Simulation summary

r2SCAN+rVV10 predicts that the (11-20) surface of MgZnO2 (P3m1) (6.6 Å film) has an electron affinity (EA) of 3.39 eV.
optB88-vdW gives the (110) lithium thiogallate surface (I-42d) (10.0 Å film) an electron affinity (EA) of 3.62 eV.
DFT (PBEsol) predicts that the (11-20) ordered Ga0.5Al0.5Sb surface (R3m) (6.6 Å film) has an electron affinity (EA) of 4.74 eV.
DFT (PBE) predicts that the (010) Al3P2As surface (Imm2) (5.9 Å film) has an electron affinity (EA) of 5.07 eV.
DFT (r2SCAN) gives the (101) bismuth oxytelluride surface (I4/mmm) (11.4 Å film) an electron affinity (EA) of 3.28 eV.
DFT (PBE) predicts that a (11-20) film of CdZnO2 (about 8 Å thick (on the ordered crystal's own axes), with Sn for the outermost Cd) has an electron affinity (EA) of 3.97 eV.
DFT (PBE) predicts that the (11-20) CaGaAl2As surface (P3m1) (4.2 Å film) has an electron affinity (EA) of 3.55 eV.
DFT (PBE) gives a freestanding sheet of In4AlGa3Se4Te4 (remark: doubtful) an electron affinity (EA) of 4.53 eV.
DFT (LDA) gives the (11-20) GaAl2As3 surface (P3m1) (4.0 Å film) an electron affinity (EA) of 3.79 eV.
DFT (PBEsol) gives the (11-20) surface of B2AsSb (R3m) (3.5 Å film) an electron affinity (EA) of 4.16 eV.
DFT (PBEsol) gives the (10-10) wurtzite boron phosphide surface (8.3 Å film) an electron affinity (EA) of 4.51 eV.
HSE06@PBE gives the (10-10) w-boron nitride surface (P6_3mc) (6.6 Å film) an electron affinity (EA) of 1.08 eV. Experimentally, BN (cubic, F-43m) has an electron affinity of -0.3 eV.